Calculated properties

## IrAl6Si2 in P-62m
GGA-PBEsol results
mean density of states in a window of roughly ±0.2 eV centred on EF: 0.203 states/eV per atom

## Nb₄Zr in R3̄m
GGA-PBEsol results
mean density of states in a window of roughly ±0.2 eV centred on EF: 1.508 states/eV per atom

## MnCrNb₂ in Fm3̄m
PBEsol+SOC results
mean density of states in a window of roughly ±0.2 eV centred on EF: 0.808 states/eV per atom

## AlLa in Pm3̄m, lattice fixed to that of YAl
GAM results
mean density of states in a window of roughly ±0.2 eV centred on EF: 0.453 states/eV per atom
average band velocity magnitude at EF: 3.988 10⁵ m/s

## Au2Sn in I4/mcm
HSEsol results
remark: doubtful
mean density of states in a window of roughly ±0.2 eV centred on EF: 0.267 states/eV per atom

## In3Al2P4Sb in R3m, +3% biaxial strain in the (0001) plane
optB86b-vdW results
mean density of states in a window of roughly ±0.2 eV centred on EF: 0.031 states/eV per atom

## CuNiLaCa in Amm2
HSEsol results
mean density of states in a window of roughly ±0.2 eV centred on EF: 0.578 states/eV per atom
average band velocity magnitude at EF: 4.103 10⁵ m/s

## Sn₂Hf in Cmcm
GGA-PBEsol results
mean density of states in a window of roughly ±0.2 eV centred on EF: 0.376 states/eV per atom

## GaPtSi in F4̄3m
r²SCAN+rVV10 results
mean density of states in a window of roughly ±0.2 eV centred on EF: 0.334 states/eV per atom
average band velocity magnitude at EF: 9.497 10⁵ m/s
isotropically averaged Drude plasma energy: 7.328 eV
ρ0λ averaged over transport directions: 9.700 10⁻¹⁶ Ω m²

## InPdHf₂ in P4/mmm, lattice fixed to that of Hf₂CuIn
HISS results
mean density of states in a window of roughly ±0.2 eV centred on EF: 0.763 states/eV per atom
average band velocity magnitude at EF: 3.972 10⁵ m/s

## Pb₂Ru in I4/mcm, under an applied pressure of 3 GPa
OFR2 results
mean density of states in a window of roughly ±0.2 eV centred on EF: 0.824 states/eV per atom

## Ge₂MnSe₄ in R3̄m
r²SCAN+rVV10 results
mean density of states in a window of roughly ±0.2 eV centred on EF: 0.381 states/eV per atom
maximum local spin moment: 3.920 μB

## WNbO₄ in Cmmm
r²SCAN results
mean density of states in a window of roughly ±0.2 eV centred on EF: 0.484 states/eV per atom

## Ru2O5 in C2/m
HSE results
mean density of states in a window of roughly ±0.2 eV centred on EF: 0.134 states/eV per atom

## MoTaS₃Se in P3m1
rVV10 results
mean density of states in a window of roughly ±0.2 eV centred on EF: 0.446 states/eV per atom

## In5NAs3Sb in R3m, at 0.5 GPa
GGA-PBEsol results
mean density of states in a window of roughly ±0.2 eV centred on EF: 0.098 states/eV per atom

## Cu₂Pd₃V in P4/mmm
GGA-PBEsol results
mean density of states in a window of roughly ±0.2 eV centred on EF: 0.793 states/eV per atom
GH: 72.02 GPa
Hill-averaged Young's modulus: 192.4 GPa
elastic stiffness c11: 292.4 GPa
elastic stiffness c12: 128.5 GPa
elastic stiffness c13: 170.6 GPa

## Pt₂ScMgSr in I4̄m2, lattice fixed to that of SrMgTiPt₂
r²SCAN results
mean density of states in a window of roughly ±0.2 eV centred on EF: 0.435 states/eV per atom

## TaLaSi in P4/nmm
optB86b-vdW results
remark: doubtful
mean density of states in a window of roughly ±0.2 eV centred on EF: 0.666 states/eV per atom

## GaCo₃Sc₂ in R3̄m
HSE03 results
mean density of states in a window of roughly ±0.2 eV centred on EF: 0.549 states/eV per atom

## AlGaAs₂Sb₄ in Cm
SCAN+rVV10 results
mean density of states in a window of roughly ±0.2 eV centred on EF: 0.215 states/eV per atom

## SnNi₈Ge in C2/m, lattice fixed to that of Pd₈SnGe
HSE results
mean density of states in a window of roughly ±0.2 eV centred on EF: 0.389 states/eV per atom
spin polarization ratio near the Fermi energy: -14.75 %
maximum local spin moment: 1.013 μB

## Pt₂Nb₂Ca in I4/mmm
MS-B86bl results
mean density of states in a window of roughly ±0.2 eV centred on EF: 0.927 states/eV per atom

## In₂ZnAl₃ in P4/mmm
DFT-LDA results
remark: doubtful
mean density of states in a window of roughly ±0.2 eV centred on EF: 0.394 states/eV per atom